Task: estimate the r²SCAN result for tetragonal TiNi5Pt5ZnAl8 (space group No. 82).
Answer: net magnetic moment μ 0.0 μB per atom

Task: estimate the r²SCAN result for Nb2AuC (space group P63/mmc).
Answer: net magnetic moment μ 0.0 μB per atom

Task: estimate the HSE06 result for monoclinic Y2W3O12 (space group No. 15).
Answer: net magnetic moment μ 0.0 μB per atom

Q: What does r2SCAN+rVV10 give for tetragonal ordered HgTe0.25Se0.5S0.25 (space group No. 121)?
A: The net magnetic moment μ is 0.0 μB per atom.

Q: What does r2SCAN+rVV10 give for triclinic GaS2 (space group No. 2)?
A: The net magnetic moment μ is 0.0 μB per atom.

Q: What does r²SCAN give for monoclinic Co5Ge (space group No. 12)?
A: The net magnetic moment μ is 1.4 μB per atom.

Q: What does r2SCAN+rVV10 give for monoclinic Rb2HfTe3 (space group No. 14)?
A: The net magnetic moment μ is 0.0 μB per atom.

Task: estimate the r²SCAN result for monoclinic ZrNb2C2 (space group No. 12).
Answer: net magnetic moment μ 0.0 μB per atom

Task: estimate the r²SCAN result for tetragonal Pb2BeSi2O7 (space group No. 136).
Answer: net magnetic moment μ 0.0 μB per atom

Q: What does PBEsol give for Sm3IrIn5 (space group P-62m) (remark: 4f moments left out)?
A: The net magnetic moment μ is 0.0 μB per atom.

Q: What does r²SCAN give for tetragonal ordered Sr0.25Ca0.75CuN (space group No. 111)?
A: The net magnetic moment μ is 0.0 μB per atom.

Q: What does r2SCAN+rVV10 give for trigonal Na2Ti4O9 (space group No. 165)?
A: The net magnetic moment μ is 0.0 μB per atom.

Q: What does r²SCAN give for Cd3Sc2Ge3O12 (space group Ia-3d)?
A: The net magnetic moment μ is 0.0 μB per atom.

Task: estimate the HSE06+D3 result for orthorhombic PbThO4 (space group No. 29).
Answer: net magnetic moment μ 0.0 μB per atom

Task: estimate the r²SCAN result for orthorhombic Rb2CdO2 (space group No. 60).
Answer: net magnetic moment μ 0.0 μB per atom

Task: estimate the r²SCAN result for OsBe4Ge (space group F-43m).
Answer: net magnetic moment μ 0.0 μB per atom

Q: What does r²SCAN give for orthorhombic TbAgSe2 (space group No. 62) (remark: 4f moments left out)?
A: The net magnetic moment μ is 0.0 μB per atom.

Q: What does r²SCAN give for rhombohedral Mg3IrO6 (space group No. 148)?
A: The net magnetic moment μ is 0.0 μB per atom.

Q: What does r²SCAN give for ZrIrGa2 (space group Cmcm)?
A: The net magnetic moment μ is 0.0 μB per atom.

Q: What does r²SCAN give for monoclinic ordered BeGeAs0.5P1.5 (space group No. 7)?
A: The net magnetic moment μ is 0.0 μB per atom.

Task: estimate the r²SCAN result for talc-1A (Mg3Si4O10(OH)2).
Answer: net magnetic moment μ 0.0 μB per atom

Q: What does r2SCAN+rVV10 give for orthorhombic Rb2VSe3 (space group No. 63) (remark: the magnetic order is undecided)?
A: The net magnetic moment μ is 0.2 μB per atom.

Q: What does r²SCAN give for cubic ordered NiGa0.5Al0.5 (space group No. 225)?
A: The net magnetic moment μ is 0.0 μB per atom.

Task: estimate the LDA result for tetragonal KNaCaY2ZrSb2TeBr2 (space group No. 129).
Answer: net magnetic moment μ 0.0 μB per atom